First-principles data

CaGaP (Cmcm, #63), temperature: 300, grain: 20 by DFT-HSE06 (remark: without scattering by electrons; metallic, and in good metals electrons carry most of the heat; the lattice part leaves out scattering by electrons, so may be too high) -> lattice thermal conductivity in its best direction at 300 K by the Boltzmann equation in HSE06 8.72 W/(m K), mean lattice thermal conductivity with one isotope of each element at 300 K by the Boltzmann equation in HSE06 7.51 W/(m K), lattice thermal conductivity along a at 300 K by the Boltzmann equation in HSE06 8.28 W/(m K), lattice thermal conductivity along b at 300 K by the Boltzmann equation in HSE06 5.17 W/(m K), lattice thermal conductivity along c at 300 K by the Boltzmann equation in HSE06 8.72 W/(m K)